| Formula | System | Method | Remark | Transition level above valence band of orthorhombic Hf0.5Zr0.5O2 (+2/+1) [eV] | Transition level below conduction band of orthorhombic Hf0.5Zr0.5O2 (+2/+1) [eV] | Transition level above valence band of amorphous SiO2 (+2/+1) [eV] | Transition level below conduction band of amorphous SiO2 (+2/+1) [eV] |
|---|---|---|---|---|---|---|---|
| O vacancy in the interfacial region of orthorhombic Hf0.5Zr0.5O2(100) on amorphous SiO2 | interface 2 + 3.0 Å into o-Hf0.5Zr0.5O2, 2 hafnium + 1 zirconium neighbours | HSE06 | one site in one model; this method missed its lab check | 4.22 | 1.34 | 4.63 | 2.84 |